Q: What does DFT (r2SCAN) give for CaLaPd2Cu2 [P-3m1]?
A: The plasma frequency is 4.06 eV, the √⟨v_F²⟩ is 6.63 ×10⁵ m/s, the resistivity–mean free path product (ρλ) is 20.9 ×10⁻¹⁶ Ω m², the lowest free-carrier plasma energy is 3.48 eV, the ω_p,max is 4.32 eV and the resistivity × MFP along the best axis is 18.1 ×10⁻¹⁶ Ω m².